Calculated properties

| crystal | symmetry | case | functional | result |
|---|---|---|---|---|
| ScMo2O6 | P2_1, monoclinic | - | r2SCAN+U | largest local moment 1.05 Bohr magnetons; μ_0M_s 0.00 T |
| ordered Sn0.75Ge0.25O2 | Immm, orthorhombic | carriers: electrons, per-atom: 0.05 | r2SCAN meta-GGA | r2SCAN superconducting transition temperature at a doping of 0.05 electrons per atom 0.0 K; superconducting critical temperature T_c at an electron doping of 0.05 per atom (anisotropic theory, r2SCAN) 0.0 K; r2SCAN electron-phonon coupling constant λ at a doping of 0.05 electrons per atom 0.22; α²F-weighted log-average phonon energy from r2SCAN with 0.05 excess electrons per atom 50.1 meV |
| AgPS | Pnma, orthorhombic | - | r2SCAN+D4 | net magnetic moment μ 0.00 μB per atom |
| SrLa2Mn6Ge6 | I4/mmm, tetragonal | - | r2SCAN meta-GGA | net magnetic moment μ 0.00 μB per atom |
| BiCu3S4 | Pmn2_1, orthorhombic | - | the Boltzmann equation for a metal (on r2SCAN's electron-phonon coupling, with PBEsol's spin-orbit correction) | conduction-electron mean free path at room temperature calculated with r2SCAN plus any correction for spin-orbit interaction 1.3 nm; phonon-limited electrical resistivity at room temperature 226.31 uOhm cm; r2SCAN square-wire resistivity ρ (w = 8 nm, T = 300 K, any SOC correction included) 184.0 uOhm cm; r2SCAN Drude scattering time τ of electrons at room temperature, including any SOC correction 5.0 fs; ratio of worst-direction to best-direction resistivity in r2SCAN, after any SOC correction 1.85; r2SCAN electron-phonon resistivity at room temperature in the lowest-resistivity direction, including any SOC correction 161.04 uOhm cm |
| Sr2CaBN3 | P4/mmm | - | HSE06 hybrid DFT | calculated band gap E_g 1.75 eV |
| HfSnO4 | Cmmm, orthorhombic | temperature: 300 | Boltzmann equation in PET-MAD, on a structure that the potential relaxed and DFT didn't | relative coherence contribution to the lattice thermal conductivity at room temperature (BTE, machine-learned potential) 0.66 %; 4ph share of the total scattering rate of heat-carrying phonons at room temperature (phonon BTE with an ML potential) 3.5 %; phonon mean free path at which the normalized cumulative κ_L reaches 0.5 (BTE with an MLFF, T = 300 K) 69.2 nm; κ_L along a at room temperature (MLIP, BTE) 27.12 W/(m·K); MLIP-based phonon thermal conductivity in the b direction at room temperature from Boltzmann transport theory 25.32 W/(m·K); c-axis lattice thermal conductivity at room temperature from the Boltzmann transport equation with a machine-learned potential 44.21 W/(m·K) |
| Bi3InTe4 | Pm, monoclinic | - | r2SCAN+rVV10, with independent particles | 193 nm k value of the film 1.43; thin-film refractive index (n) at λ = 193 nm 1.32 |